We ran r²SCAN on a free-standing 2D crystal of HfSSe (C2/m) (1 layer) and found that its E_vac − E_CBM is 5.15 eV.
When a free-standing 2D crystal of GeSSe is calculated with HSE06 (remark: doubtful), the E_vac − E_CBM is 5.25 eV.